Computed values

At the r2SCAN level, V$_3$PtC (space group R$\bar{3}$m, no. 166) shows a magnetic moment of 0.00 μB per atom. At the r2SCAN level, the 197Au Mössbauer effect in Ca$_3$Au$_2$Zn$_2$As$_4$ (space group P$\bar{3}$m1, no. 164) shows a quadrupole splitting (Au) of 4.87 mm/s, a field gradient Vzz (Au) of 45.9 ×10²¹ V/m² and a field gradient's asymmetry (Au) of 0.00. According to r2SCAN with HSE06 band edges, Al on Hf's site in HfTi3O8 (space group P-1) (in the growth that favours it most) has a formation energy with Fermi level in mid gap of 0.89 eV. According to r2SCAN, Na$_2$In$_2$IrO$_6$ (space group C2/m, no. 12) has a sizes of spin moments (with spin-orbit coupling, Ir) of 0.14 μB and a net spin moment (with spin-orbit coupling) of 0.28 μB per formula unit. According to r2SCAN+rVV10, Sr$_4$ZnN (space group C2/m, no. 12) has a resistivity times mean free path along worst axis of 144 ×10⁻¹⁶ Ω m². According to r2SCAN, LaPt$_2$GaAl (space group P4/nmm, no. 129) has a lowest plasmon of 12.49 eV. At the HSE06 level, Ba$_7$Bi(BO$_3$)$_6$ (space group R$\bar{3}$, no. 148) shows a calculated least direct gap of 1.15 eV. According to r2SCAN, VWIr3 (space group P-1) has a field gradient's asymmetry (W) of 0.61. According to r2SCAN with HSE06 band edges, a gallium antisite on the strontium site in SrGa$_2$O$_4$ (space group P2$_1$/c, no. 14) (4e site at (0.22, 0.61, 0.23), most favorable growth conditions for the defect) has a formation energy with Fermi level at valence band top (charge +1) of -0.42 eV. According to HSE06, CaRh$_2$RuO$_6$ (space group R3, no. 146) has a calculated band gap of 1.44 eV. According to r2SCAN, Sc$_6$AuC$_4$ (space group Cmcm, no. 63) has a field gradient Vzz (Au) of 26.5 ×10²¹ V/m², a field gradient's asymmetry (Au) of 0.76, a quadrupole coupling size (Au) of 350 MHz and a highest NQR line (Au) of 191 MHz. At the r2SCAN level, the 197Au Mössbauer spectrum of Zr4CoAu (space group P4/mmm) shows a quadrupole splitting (Au) of -1.94 mm/s, a field gradient Vzz (Au) of -18.3 ×10²¹ V/m² and a field gradient's asymmetry (Au) of 0.00. At the r2SCAN level, the 197Au Mössbauer effect in Na$_3$AuGe$_4$ (space group Pmmn, no. 59) shows a quadrupole splitting (Au) of -4.00 mm/s, a field gradient Vzz (Au) of -35.4 ×10²¹ V/m² and a field gradient's asymmetry (Au) of 0.64. At the r2SCAN level, Ni$_5$Pt$_2$ (space group C2/c, no. 15) shows a field gradient Vzz (Pt) of 2.80 ×10²¹ V/m² and a field gradient's asymmetry (Pt) of 0.69. According to r2SCAN, Ca2IrCu (space group Amm2) has a field gradient Vzz (Ir) of 10.3 ×10²¹ V/m², a field gradient's asymmetry (Ir) of 0.55, a quadrupole coupling size (Ir) of 203 MHz and a highest NQR line (Ir) of 106 MHz. According to r2SCAN with spin–orbit coupling, Ba$_2$GeP$_2$ (space group P2$_1$/c, no. 14) (remark: The undoped crystal's own electrons and holes change the coefficient by 10 μV/K or more up to 10¹⁸ per cm³ at 600 K and up to 10¹⁹ at 900 K, and the second set's often at heavier doping and lower temperature too. Those values, of which some even have their sign reversed, hang on the gap, and on giving electrons and holes the same relaxation time. r2SCAN usually makes a gap too narrow. HSE06 gives these bands a gap of 0.94 eV) has a undoped Seebeck coefficient with scattering by density of states (300 K) of -492 μV/K.